Simulation summary

ωB97M-V//r2SCAN+rVV10 run on fluorinated wurtzite ZnO(10-10) with 11.9 F/nm², reaction Zn* + F* + NH3(g) → Zn(NH2)* + HF(g) at a top Zn atom (originally bonded to 4 F and 1 O), periodic surface cell, 1.34 nm² in area (remark: not checked against measurements; the surface is metastable, as it has a lower form) finished: reaction energy of the ligand's uptake = -0.02 eV
scalar-relativistic r2SCAN run on an isolated pair of neutral He and Y atoms, lowest electronic state found, the interaction energy over the bare nuclei's repulsion (remark: not checked against measurements) finished: screening function (0.07 Å apart) = 0.581, screening function (0.1 Å apart) = 0.486, screening function (0.125 Å apart) = 0.422, screening function (0.15 Å apart) = 0.367, screening function (0.2 Å apart) = 0.283, screening function (0.25 Å apart) = 0.227
PBEsol on rescaled r2SCAN geometries run on Ru (space group P63/mmc), H-H pair (interstitial H), 96-site supercell, 2.71 Å apart, sharing 2 host neighbours, each H beside 6 Ru (remark: not checked against measurements) finished: binding energy (positive if they attract) = -0.001 eV
HSE06-D3(BJ)//r2SCAN+rVV10 run on (100)-oriented β-ZrF4 surface, ligand transfer F* + SiCl(CH3)3 → Cl* + SiF(CH3)3, which hands Cl to a top Zr atom (originally bonded to 6 F), periodic surface cell, 1.54 nm² in area (remark: r2SCAN+rVV10 missed its lab check on barriers; a lower path may exist) finished: activation barrier (from the adsorbed state) = 1.03 eV, transition-state energy (relative to the separated reactants) = 0.01 eV, reverse barrier (from the adsorbed products) = 0.99 eV, overall barrier (largest rise from any state to a later one, desorption included) = 1.03 eV
HSE06-D3(BJ)//r2SCAN+rVV10 run on Si0.5Ge0.5(100)-(2×1), with one Cl on each dimer atom, AsH3 adsorbed, 1.22 nm² cell (remark: not checked against measurements; one random arrangement of the alloy) finished: molecular adsorption energy (negative if bound) = -0.21 eV
RPBE//rev-vdW-DF2 run on dissociation of adsorbed CH3NHCH2CH2 into adsorbed CH3NHCH2CH and H on the Ni/Si-terminated NiSi(111) surface (remark: not checked against measurements) finished: reaction energy (each species adsorbed separately) = -0.14 eV
HSE06 run on GaN, Co-for-Ga substitution, charge -1, spin 3/2, about C3v symmetry, nucleus: Co with 4 N at 2.02 to 2.03 Å, part of the defect and with the most spin (remark: transition-metal guests' couplings missed their lab check; the orbital term is left out, and may be large) finished: principal ⁵⁹Co hyperfine value (smallest in size) = -116 MHz, principal ⁵⁹Co hyperfine value (middle in size) = -116 MHz, principal ⁵⁹Co hyperfine value (largest in size) = -123 MHz, core-polarization part of the isotropic ⁵⁹Co hyperfine coupling = -218 MHz
RPBE//rev-vdW-DF2 run on TiNBr2 adsorbed on the N/Ti termination of TiN(100) (remark: the same calculation in rev-vdW-DF2 missed its lab check) finished: formation energy (against Ti(s), HBr(g), NH3(g) and H2(g)) = -3.52 eV